crystal	symmetry	case	theory	remark	VBM depth below vacuum [eV]
LaYO$_{2}$I$_{2}$	Imma	two-dimensional crystal, 1 layer	HSE06@PBE	-	6.93
CuPt-ordered InAlP2	R3m	(11-20) surface, 8.0 Å film	DFT-PBE	-	5.70
Sb2Se2Te	R3m	sheet, 2 layers	DFT (LDA)	doubtful	5.46
GeSi$_{2}$	P3m1	(11$\bar{2}$0) facet, 7.8 Å film, hydrogen-capped	HSEsol	-	5.07
TiSiC$_{2}$	R3m	(11$\bar{2}$0) facet, 9.6 Å film	HSE03	-	4.54
Ga2PSb	-	(11-20) film, about 8 Å thick, with Bi for the outermost Sb	DFT-PBE	-	4.64
HfS3	P21/m	sheet, 1 layer	DFT (LDA)	-	6.06
Ba4In2S5Te2	P4/mbm	(100) surface, 4.2 Å film	PBE0@PBE	-	5.53